DFT results

r2SCAN gives interstitial C at the (211) twin boundary in θ-CuAl2 (solute coverage of 1.36 nm⁻²) (remark: may include another fault beside the boundary) a nearest-neighbor C-Al distance (shortest) of 2.07 Å and a GB expansion along the plane normal, referenced to the clean GB of 0.02 Å.